| Formula | Case | Functional | Remark | qB(reacting Al, TS) [e] |
|---|---|---|---|---|
| amorphous SiO₂ with 4.1×10¹⁴ OH/cm² | reaction O-H* + (O)2Al(OiPr)* → (O)3Al* + iPrOH (later ligand exchange; following O-H* + AlMe2(OiPr) → O-AlMe(OiPr)* + CH4 and then O-H* + O-AlMe(OiPr)* → (O)2Al(OiPr)* + CH4; the grafted Al is bonded to two O, one OH and one Si of the surface), A = 1.45 nm² per surface cell | r²SCAN+rVV10 | one patch of a glass that a learned potential made | 2.58 |